Simulation summary

With transition-state theory on optB88-vdW//r²SCAN+rVV10, we obtain for the reaction C3H9Si* + H2 → C3H10Si + H* at a full inhibitor layer of (dimethylamino)trimethylsilane (bound by SiMe3(NMe2) + H* → SiC3H9* + C2H7N; 2.0 per nm²) on β-Si<sub>3</sub>N<sub>4</sub>(0001) surface terminated with 6.0 OH nm⁻² and 6.0 NH nm⁻² (surface cell area 1.50 nm², p = 10 Pa) (remark: r2SCAN+rVV10 missed its lab check on layers' densities and losses; the slab has a lower form) a lg(r<sub>net</sub> / s⁻¹) per site, competing pathways excluded, T = 150 °C of -28.7, a lg(r<sub>net</sub> / s⁻¹) per site, competing pathways excluded, T = 250 °C of -22.7, a lg(r<sub>net</sub> / s⁻¹) per site, competing pathways excluded, T = 350 °C of -18.6 and a lg(r<sub>net</sub> / s⁻¹) per site, competing pathways excluded, T = 450 °C of -15.6.